Calculated properties

* cesium palladium gold iodide CsPd5AuI2 in P4/mmm, no. 123: DFT (r2SCAN) total magnetic moment per atom 0.00 μ_B/atom
* sodium hafnium zirconium nitride NaHfZrN3 in C2/m, no. 12: DFT (r2SCAN) total magnetic moment per atom 0.00 μ_B/atom
* InB5O8(OH)2 in C2: DFT (r2SCAN) total magnetic moment per atom 0.00 μ_B/atom
* silver bismuth oxide Ag6BiO8 in Fm-3m, no. 225: DFT (r2SCAN) total magnetic moment per atom 0.00 μ_B/atom
* lithium cadmium zinc fluoride Li2CdZnF6 in R3, no. 146: DFT (r2SCAN) total magnetic moment per atom 0.00 μ_B/atom
* intermetallic Zn7Al in Fm-3m, no. 225: DFT (r2SCAN) total magnetic moment per atom 0.00 μ_B/atom
* thallium chromium selenide TlCrSe2 in P-3m1, no. 164: DFT (r2SCAN) (remark: the magnetic order is undecided) total magnetic moment per atom 0.00 μ_B/atom
* AgInSiSe4 in I-4: DFT (r2SCAN) total magnetic moment per atom 0.00 μ_B/atom
* intermetallic Ra3Ba in Pm-3m, no. 221: DFT-PBEsol total magnetic moment per atom 0.00 μ_B/atom
* lithium beryllium nitride LiBeN in P6_3/mmc, no. 194: r2SCAN+rVV10 total magnetic moment per atom 0.00 μ_B/atom
* yttrium tungsten oxide Y2W3O12 in C2/c, no. 15: r2SCAN+rVV10 total magnetic moment per atom 0.00 μ_B/atom
* sodium bismuth hydride Na4BiH in P-6, no. 174: DFT (r2SCAN) total magnetic moment per atom 0.00 μ_B/atom
* ZrHS in P-6m2, no. 187: DFT (r2SCAN) total magnetic moment per atom 0.00 μ_B/atom
* tin antimonide Sn3Sb5 in P-3m1, no. 164: DFT (r2SCAN) total magnetic moment per atom 0.00 μ_B/atom
* rubidium rhenium oxide RbReO4 in I4_1/amd, no. 141: DFT (r2SCAN) total magnetic moment per atom 0.00 μ_B/atom
* SbSF in Pnma, no. 62: rev-vdW-DF2 total magnetic moment per atom 0.00 μ_B/atom